First-principles data

| Formula | Symmetry | Functional | Result |
|---|---|---|---|
| C6H9Br2IN2 | P-1 | r²SCAN+rVV10 | main component V_zz of the EFG tensor at I 163 ×10²¹ V/m²; EFG asymmetry parameter η at the I site 0.02; I quadrupolar coupling constant C_Q (absolute value) 2710 MHz; maximum iodine nuclear quadrupole resonance (NQR) frequency 813 MHz |
| Co2B | I4/mcm | r2SCAN meta-GGA | average QTAIM charge of Co 0.18 e; average QTAIM charge of B -0.35 e |
| Mg3SnBr8 | R-3m | r²SCAN+rVV10 shifted to the HSE06 gap | optical absorption edge at 1 μm⁻¹ (direct transitions only) 3.90 eV; calculated optical absorption onset relative to E_g 0.38 eV; optical absorption edge at 10 μm⁻¹ (direct transitions only) 4.06 eV; α at 589 nm (direct transitions only) 0.00 per μm; limiting efficiency of a 0.5-micrometre-thick solar cell based on the direct absorption spectrum 0.1 % |
| CuGaICl3 | P1 | r²SCAN+rVV10 | formation energy from the elements -0.97 eV/atom |